Simulation summary

CCSD(T)//ωB97X-D3(BJ) run on gas-phase EI fragmentation pathway SnH2Cl2 + e⁻ → SnH2Cl + Cl⁺ + 2e⁻ (remark: not checked against measurements) finished: thermochemical threshold at 0 K = 16.80 eV
binary-encounter-Bethe (BEB) theory on Hartree-Fock orbitals with an ωB97M-V threshold run on gaseous Al(tBu)Cl2, name: (tert-butyl)dichloroaluminium (remark: not checked against measurements) finished: σ_max (total electron-impact ionization) = 19.1 Å², electron energy at the ionization cross section maximum = 72 eV
a collision-limit estimate on ωB97M-V//PBE0-D3(BJ) with Lindemann falloff run on gas-phase reaction CH2CHOH → CH2CHO + H (remark: not checked against measurements) finished: log10 of the upper-bound first-order rate constant (s⁻¹) at 300 °C under 100 Pa of N2 = -16.2
TASK run on H_i near the interface of Si0.5Ge0.5 pseudomorphically grown on Si(001), interface 1, 1.4 Å deep in Si, 2 bonded Si neighbours when charged +1, 1 when charged -1 (remark: one site in one model; shallow levels aren't counted) finished: equilibrium charge state with EF = E_VBM of Si0.5Ge0.5 = 1 e, equilibrium charge state with EF at the conduction band edge of Si0.5Ge0.5 = -1 e
ωB97M-V//r2SCAN+rVV10 run on amorphous InGaZnO4 with 6.9 OH per nm², reaction O-H* + MoO2Cl2 → O-MoOCl2(OH)*, 1.16 nm² cell (remark: r2SCAN+rVV10 missed its lab check on barriers; a lower path may exist; one patch of a glass that a learned potential made; the slab has a lower form) finished: ETS − E(separated reactants) = -1.15 eV
rev-vdW-DF2//r2SCAN+rVV10 run on amorphous SiO2 surface bearing 4.1 OH groups per nm², TaCl5 adsorbed, 1.45 nm² of surface per supercell (remark: not checked against measurements; one patch of a glass that a learned potential made; the slab has a lower form) finished: molecular adsorption energy, E(surface + molecule) − E(surface) − E(molecule) = -1.00 eV
ωB97M(2)//PBE0-D3(BJ) run on gas-phase reaction MoCpMe(CO)3 + H2 → MoCpH(CO)3 + CH4 (remark: not checked against measurements) finished: ΔH_rxn at 298 K = -91.0 kJ/mol
rev-vdW-DF2 on r2SCAN+rVV10 geometries run on Si32C16O48H32 model of organosilicate glass (SiCOH) in which one bridge in four is CH2, one Kr atom, most stable site in a single supercell, center 3.05 Å from the nearest unperturbed host atom, shortest guest–host distance d(Kr–H) = 3.11 Å (remark: not checked against measurements; the glass is a bond-switching model) finished: insertion energy (from the gas phase, negative when bound) = -0.31 eV